Calculated properties

With HSE, we obtain for tetragonal GaScLi2Se4 in #82 a conduction-band effective mass of 0.68 m0.

With GGA-PBEsol, we obtain for B2NP in P-4m2 (+2.4% biaxial strain in the (001) plane) (remark: doubtful: the gap is so narrow that the bands may be inverted) a conduction-band effective mass of 0.26 m0.

Calculations on Cu2B2Te3S in C2 with HSE yield a conduction-band effective mass of 0.37 m0.

Calculations on rhombohedral SrBaS2O6 in #148 with LDA yield a conduction-band effective mass of 1.54 m0.

With HSE, we obtain for rhombohedral SnSc2PbO6 in #146 a conduction-band effective mass of 0.72 m0.

Calculations on monoclinic MgCa2B2O6 in #12 with GGA-PBEsol yield a conduction-band effective mass of 0.85 m0.

With r²SCAN, we obtain for orthorhombic Zn3BaO4 in #65 a conduction-band effective mass of 0.35 m0.

With r2SCAN+rVV10+SOC, we obtain for rhombohedral InNa2CsCl6 in #146 a conduction-band effective mass of 0.78 m0.

With rVV10, we obtain for CdSnO3 in C2/m a conduction-band effective mass of 0.17 m0.

With LDA, we obtain for orthorhombic TiNa2Rb2Te4 in #21 (remark: doubtful) a conduction-band effective mass of 1.52 m0.

Calculations on monoclinic GeS2O8 in #12 with rVV10 yield a conduction-band effective mass of 0.82 m0.

With LDA, we obtain for CaAlSnH in P3m1 a conduction-band effective mass of 0.21 m0.

With TASK, we obtain for Cs3RbBr4 in Cmmm a conduction-band effective mass of 0.42 m0.

Calculations on AgCd2AlSe4 in I-42m with r²SCAN yield a conduction-band effective mass of 0.13 m0.

Calculations on cubic SnRhHfLi in #216 with HSE (remark: doubtful) yield a conduction-band effective mass of 2.08 m0.

With LDA, we obtain for rhombohedral OsRbF6 in #166 (remark: doubtful) a conduction-band effective mass of 5.31 m0.

Calculations on trigonal Be5CaP4 in #164 with HSE yield a conduction-band effective mass of 0.49 m0.

With GGA-PBEsol, we obtain for orthorhombic PbSi5C6 in #25 (remark: doubtful) a conduction-band effective mass of 0.29 m0.

With TASK, we obtain for tetragonal Al2TeSe4 in #87 a conduction-band effective mass of 0.70 m0.

With HSE, we obtain for orthorhombic In3BSbAs3 in #38 a conduction-band effective mass of 0.04 m0.

Calculations on MgGa2PbN4 in I-42m with TASK yield a conduction-band effective mass of 0.17 m0.

With r²SCAN, we obtain for Mg2CdZn3Te6 in P3m1 a conduction-band effective mass of 0.14 m0.

With HSEsol, we obtain for MgY2HfO6 in R-3 a conduction-band effective mass of 0.61 m0.

Calculations on orthorhombic Hf2CdMgO6 in #38 with LDA yield a conduction-band effective mass of 0.41 m0.

With r²SCAN, we obtain for trigonal Cu3KSe2 in #164 a conduction-band effective mass of 0.38 m0.

With LDA, we obtain for triclinic InS3 in #1 a conduction-band effective mass of 0.35 m0.

Calculations on monoclinic La4TeSe3At4 in #8 with HSE06+D3(BJ) yield a conduction-band effective mass of 1.18 m0.

Calculations on tetragonal InCu2BSe4 in #82 with r2SCAN+SOC yield a conduction-band effective mass of 0.11 m0.

Calculations on trigonal HfSnSSe3 in #156 with rVV10 (remark: doubtful: the gap is so narrow that the bands may be inverted) yield a conduction-band effective mass of 0.40 m0.

Calculations on rhombohedral ZnAgSH in #166 with HSE yield a conduction-band effective mass of 0.77 m0.

With mBJ, we obtain for SrAlInSnO6 in R3 a conduction-band effective mass of 0.37 m0.

Calculations on triclinic AlGaHgTeS2Se in #1 with r2SCAN+D3(BJ) yield a conduction-band effective mass of 0.19 m0.